DFT results

compound	symmetry	case	theory	result
TiFeCoCu	P4mm	-	GGA-PBE	density of states within about 0.2 eV of the Fermi level 0.735 states/eV per atom; mean Fermi velocity 2.076 10⁵ m/s; spin polarisation near the Fermi level -45.69 %; largest spin moment on one atom 1.946 μB
Si2GeN4	P21/m	+1% uniaxial strain along [100]	HSE06@PBE	calculated smallest direct gap 5.532 eV
CaCrMoO6	P312	on the lattice of CaTiMoO6	DFT-LDA	net moment 0.2 μB/atom
V2MnCoSb2	R3m	-	MACE-MPA-0 (machine-learned potential)	bulk modulus 150 GPa